Simulation summary

ZrSi₆C₃Ge₄ [Cm, #8] by PBEsol → ⟨d⟩ from the Zr site to its 3 NNs 2.735 Å